Calculated properties

1. KMg4Sb3 (#166): GGA-PBEsol electron effective mass m* 0.29 m0
2. B2NP (P-4m2): AK13 electron effective mass m* 0.40 m0
3. Ca3At2I4 (#2): rVV10 (remark: doubtful) electron effective mass m* 0.69 m0
4. SrAl2HfO6 (#146): r²SCAN electron effective mass m* 1.22 m0
5. Ag3Tl2BiO6 (#12): HSE electron effective mass m* 1.23 m0
6. Cd3SSeTe (Imm2): DFT-LDA electron effective mass m* 0.05 m0
7. Pb2Zn3Se3Te2 (R3m): vdW-DF3-opt2 electron effective mass m* 0.56 m0
8. Cs2CaMgAs2 (#115): GGA-PBEsol electron effective mass m* 0.19 m0
9. Cd2Be3S2Te3 (R3m): HLE17 electron effective mass m* 0.29 m0
10. CdThBr6 (#12): HSE06+D3(BJ) electron effective mass m* 0.51 m0
11. MgHfIrAl (F-43m): OFR2 electron effective mass m* 1.26 m0
12. Ca6Se3S2 (#12): r²SCAN (remark: doubtful) electron effective mass m* 0.60 m0